First-principles data

| crystal | system | functional | remark | result |
|---|---|---|---|---|
| Ta(NtBu)(NEt2)3 adsorbed on bare monoclinic HfO2(-111) | molecular adsorption, coverage 0.57 nm⁻² | ωB97M-V//r2SCAN+rVV10 | not checked against measurements | adsorption energy (negative if bound) -3.17 eV |
| adsorption system of HfBr₄ on hydroxylated Al₂O₃(0001) (α phase), 15.3 bridging OH nm^-2 | molecular adsorption, coverage 0.73 nm⁻² | RPBE-D3//r2SCAN+rVV10 | not checked against measurements | adsorption energy (negative if bound) -2.32 eV |
| NO on (1×1)-H/Ru(0001), H at fcc sites | molecular adsorption, coverage 0.99 nm⁻² | RPBE | not checked against measurements; a bond of the surface opens | adsorption energy (negative if bound) -0.79 eV |
| dicobalt hexacarbonyl tert-butylacetylene adsorbed on bare AlN(10-10) | molecular adsorption, coverage 0.59 nm⁻² | RPBE-D3//r2SCAN+rVV10 | not checked against measurements; at best metastable, as a reacted form is lower in r2SCAN+rVV10 | adsorption energy (negative if bound) -4.63 eV |
| Ta(NMe2)5 adsorbed on β-Si3N4(0001) with 6.0 F and 6.0 NH per nm² | molecular adsorption, coverage 0.67 nm⁻² | ωB97M-V//r2SCAN+rVV10 | not checked against measurements | adsorption energy (negative if bound) -0.82 eV |
| MeSH adsorbed on bare Ir(111) | coverage 0.98 per nm², intact | r2SCAN+rVV10 | this method missed its lab check | adsorption energy (negative if bound) -1.61 eV |
| H₂O/m-ZrO₂(1̄11) adsorption system, fluorinated surface with 18.0 fluorine atoms/nm² | molecular adsorption, coverage 0.75 nm⁻² | RPA+rSE@PBEsol//r2SCAN+rVV10 | not checked against measurements; the surface is metastable, as it has a lower form; a bond of the surface opens | adsorption energy (negative if bound) -1.04 eV |
| Co(0001) with adsorbed N(CH₃)₃ | - | RPBE//rev-vdW-DF2 | the same calculation in rev-vdW-DF2 missed its lab check | adsorption energy (negative if bound) 0.08 eV; formation energy (against CH4(g), NH3(g) and H2(g)) 3.24 eV |
| N₂ adsorbed on the N/Ti-terminated TiN(100) surface | - | rev-vdW-DF2 | this method missed its lab check | adsorption energy (negative if bound) -0.47 eV; formation energy (against NH3(g) and H2(g)) 1.22 eV |
| AlMe2Cl adsorbed on bare hexagonal La2O3(0001) | coverage 0.83 per nm², intact | rev-vdW-DF2//r2SCAN+rVV10 | not checked against measurements; counts from the monomer, though the vapour can be largely dimers | adsorption energy (negative if bound) -2.46 eV |
| SiH2Br2 adsorbed on W(110) | - | r2SCAN+rVV10//rev-vdW-DF2 | the same calculation in rev-vdW-DF2 missed its lab check; some starts fell apart, so it may be short-lived | adsorption energy (negative if bound) -3.31 eV; formation energy (against HBr(g), SiH4(g) and H2(g)) -4.91 eV |
| BCl₃ on unpassivated, bare Pt(111) | molecular adsorption, coverage 0.94 nm⁻² | r2SCAN+rVV10 | this method missed its lab check | adsorption energy (negative if bound) -1.25 eV |